Calculated properties

Zn impurity at the bcc-Mo Σ13(510)[001] STGB, 0.76 nm² per solute atom | r2SCAN (remark: only its sign was checked against measurements) | change in ideal work of separation per segregant atom, Rice-Wang thermodynamic model, segregant remaining at its as-fractured site (negative if embrittling) -1.12 eV | W_sep(segregated) − W_sep(clean), as-cleaved solute position -0.24 J m-2
Ag at the Σ13 (320) symmetric tilt grain boundary about [001] in fcc Cu, 0.69 nm² per solute atom | r2SCAN (remark: only its sign was checked against measurements) | change in ideal work of separation per segregant atom, Rice-Wang thermodynamic model, segregant remaining at its as-fractured site (negative if embrittling) -0.11 eV | W_sep(segregated) − W_sep(clean), as-cleaved solute position -0.03 J m-2